Computed values

Q: What does DD-PBE0 give for interstitial H in non-crystalline In-La oxide of metal ratio In:La = 5:1 (site mean, E_F set to the CBM, μ = ½E(H2)) (remark: a learned potential made the glass; not checked against measurements; some of its traps are shallow in r2SCAN, and may ionise in a larger cell)?
A: The E^f (q = -1) is 0.20 eV.

Task: estimate the RPBE//r²SCAN+rVV10 result for the reaction O-H* + SiH3(NiPr2) → O-SiH3* + HNiPr2 (first ligand exchange) on dried amorphous SiO2, with strained, exposed Si and 1.4 free OH per nm² (slab area 1.45 nm² per cell) (remark: not checked against measurements; a more strongly bound state lies off this path; may bind too strongly, as part of the slab is held; one patch of a glass that a learned potential made; the gas binds more strongly elsewhere, from where a barrier would be higher).
Answer: binding energy of the reactant to the surface (negative if bound) 0.52 eV